Calculated properties

non-crystalline Al₂O₃ with 7.2 surface OH groups per square nanometer, reaction MoOF4 → MoOF3* + F* at a full inhibitor layer of (dimethylamino)trimethylsilane (bound by SiMe3(NMe2) + H* → SiC3H9* + C2H7N; 2.7 per nm²), 10 Pa gas pressure, 1.11 nm² cell / transition-state theory on HSE06-D3(BJ)//r2SCAN+rVV10 (remark: not checked against measurements; from a constrained structure, not a true saddle; one patch of a glass that a learned potential made; the product can fall back, so it assumes a further step that takes 1 s; the slab has a lower form; with estimated vibrations) / base-10 logarithm of the per-site net rate in s⁻¹ at 250 °C, assuming no competing reactions: -13.6 / base-10 logarithm of the per-site net rate in s⁻¹ at 400 °C, assuming no competing reactions: -13.8 / base-10 logarithm of the per-site net rate in s⁻¹ at 550 °C, assuming no competing reactions: -13.8
non-crystalline SiO₂ with 4.1 surface OH groups per square nanometer, reaction O-[C6H15Si]* + MoO2Cl2 → O-MoOCl2(O[C6H15Si])* at a full inhibitor layer of butyl(dimethylamino)dimethylsilane (bound by SiMe2(nBu)(NMe2) + H* → SiC6H15* + C2H7N; 2.1 per nm²), less one molecule per cell,, 10 Pa gas pressure, 1.45 nm² cell / transition-state theory on optB88-vdW//r2SCAN+rVV10 (remark: not checked against measurements; an unconfirmed saddle; one patch of a glass that a learned potential made; the product can fall back, so it assumes a further step that takes 1 s; the slab has a lower form; with estimated vibrations) / base-10 logarithm of the per-site net rate in s⁻¹ at 250 °C, assuming no competing reactions: -8.2 / base-10 logarithm of the per-site net rate in s⁻¹ at 400 °C, assuming no competing reactions: -9.1 / base-10 logarithm of the per-site net rate in s⁻¹ at 550 °C, assuming no competing reactions: -10.0
clean Cu(111) surface, reaction Hf(NMe2)4 → C8H23HfN4* + H* (by C-H scission; Hf(NMe2)4 = tetrakis(dimethylamido)hafnium) at a full inhibitor layer of pivalic acid (bound by tBuCOOH → C5H9O2* + ½ H2; 3.4 per nm²), 10 Pa gas pressure, 1.48 nm² cell / transition-state theory on optB88-vdW//r2SCAN+rVV10 (remark: not checked against measurements; a product has no bond to the surface, and might desorb; assumes that the H is carried off; the inhibitors move aside, over an unknown barrier; with estimated vibrations) / base-10 logarithm of the per-site net rate in s⁻¹ at 150 °C, assuming no competing reactions: -17.4 / base-10 logarithm of the per-site net rate in s⁻¹ at 250 °C, assuming no competing reactions: -15.1 / base-10 logarithm of the per-site net rate in s⁻¹ at 350 °C, assuming no competing reactions: -13.5
clean Mo(110) surface, reaction SiH2(NEt2)2 → C8H21N2Si* + H* (by C-H scission; SiH2(NEt2)2 = bis(diethylamino)silane) at a full inhibitor layer of (dimethylamino)trimethylsilane (bound by SiMe3(NMe2) → SiC5H14N* + ½ H2; 2.0 per nm²), 10 Pa gas pressure, 1.54 nm² cell / transition-state theory on r2SCAN+rVV10 (remark: not checked against measurements; assumes that the H is carried off; the inhibitors move aside, over an unknown barrier; with estimated vibrations) / base-10 logarithm of the per-site net rate in s⁻¹ at 150 °C, assuming no competing reactions: -8.6 / base-10 logarithm of the per-site net rate in s⁻¹ at 250 °C, assuming no competing reactions: -7.6 / base-10 logarithm of the per-site net rate in s⁻¹ at 350 °C, assuming no competing reactions: -6.8
non-crystalline HfO₂ with 6.7 surface OH groups per square nanometer, reaction OH* + aniline → NHPh* + H2O, 10 Pa gas pressure, 1.19 nm² cell / transition-state theory on r2SCAN+rVV10 (remark: this method missed its lab check on sticking probabilities; one patch of a glass that a learned potential made) / base-10 logarithm of the per-site net rate in s⁻¹ at 150 °C, assuming no competing reactions: -1.6 / base-10 logarithm of the per-site net rate in s⁻¹ at 250 °C, assuming no competing reactions: 0.4 / base-10 logarithm of the per-site net rate in s⁻¹ at 350 °C, assuming no competing reactions: 0.7 / base-10 logarithm of the per-site net rate in s⁻¹ at 450 °C, assuming no competing reactions: 0.9
amorphous Si3N4 with 4.3 NH2 and 4.3 NH per nm², reaction [C11H19O2]* + MoCl5 → Cl* + [C11H19O2]MoCl4 at a full inhibitor layer of 2,2,6,6-tetramethyl-3,5-heptanedione (enol) (bound by Hthd + NH2* → C11H19O2* + NH3; 1.7 per nm²), less one molecule per cell,, 1.16 nm² cell, gas at 10 Pa / transition-state theory on optB88-vdW//r2SCAN+rVV10 (remark: not checked against measurements; a higher saddle may lie on the way; from a constrained structure, not a true saddle; its edge-sharing tetrahedra may be unusually reactive; its electronic state is in doubt; one patch of a glass that a learned potential made; the adsorbed precursor is ionized, so this holds only at about one per cell; the reference layer relaxed to a lower form; the slab has a lower form; with estimated vibrations) / base-10 logarithm of the per-site net rate in s⁻¹ at 250 °C, assuming no competing reactions: -24.4 / base-10 logarithm of the per-site net rate in s⁻¹ at 400 °C, assuming no competing reactions: -19.4 / base-10 logarithm of the per-site net rate in s⁻¹ at 550 °C, assuming no competing reactions: -16.2
clean W(110) surface, reaction Mo(cht)(CO)3 → C10H7MoO3* + H* (by C-H scission; Mo(cht)(CO)3 = tricarbonyl(cycloheptatriene)molybdenum) at a full inhibitor layer of aniline (bound by aniline → C6H6N* + ½ H2; 2.0 per nm²), less one molecule per cell,, 10 Pa gas pressure, 1.48 nm² cell / transition-state theory on rev-vdW-DF2//r2SCAN+rVV10 (remark: not checked against measurements; with estimated vibrations) / base-10 logarithm of the per-site net rate in s⁻¹ at 150 °C, assuming no competing reactions: 4.2 / base-10 logarithm of the per-site net rate in s⁻¹ at 250 °C, assuming no competing reactions: 4.1 / base-10 logarithm of the per-site net rate in s⁻¹ at 350 °C, assuming no competing reactions: 4.1
clean Ru(0001) surface, reaction Hf(NEtMe)4 → Hf(NEtMe)3* + NEtMe* (Hf(NEtMe)4 = tetrakis(ethylmethylamido)hafnium) at a full inhibitor layer of bis(dimethylamino)dimethylsilane (bound by SiMe2(NMe2)2 → SiC6H17N2* + ½ H2; 1.9 per nm²), 10 Pa gas pressure, 1.57 nm² cell / transition-state theory on r2SCAN+rVV10 (remark: not checked against measurements; a product has no bond to the surface, and might desorb; an unconfirmed saddle; other bonds change too; the inhibitors move aside, over an unknown barrier; the product can fall back, so it assumes a further step that takes 1 s; with estimated vibrations) / base-10 logarithm of the per-site net rate in s⁻¹ at 150 °C, assuming no competing reactions: -34.8 / base-10 logarithm of the per-site net rate in s⁻¹ at 250 °C, assuming no competing reactions: -32.0 / base-10 logarithm of the per-site net rate in s⁻¹ at 350 °C, assuming no competing reactions: -30.1
pristine TiN(100), reaction Ru(tmm)(CO)3 → Ru(tmm)(CO)2* + CO* (Ru(tmm)(CO)3 = tricarbonyl(trimethylenemethane)ruthenium) at a full inhibitor layer of hexafluoroacetylacetone (enol) (bound by Hhfac → C5HO2F6* + ½ H2; 2.8 per nm²), 10 Pa gas pressure, 1.78 nm² cell / transition-state theory on optB88-vdW//r2SCAN+rVV10 (remark: not checked against measurements; from a constrained structure, not a true saddle; its electronic state is in doubt; the final products' energy is unknown; with estimated vibrations) / base-10 logarithm of the per-site net rate in s⁻¹ at 150 °C, assuming no competing reactions: -42.1 / base-10 logarithm of the per-site net rate in s⁻¹ at 250 °C, assuming no competing reactions: -34.5 / base-10 logarithm of the per-site net rate in s⁻¹ at 350 °C, assuming no competing reactions: -29.3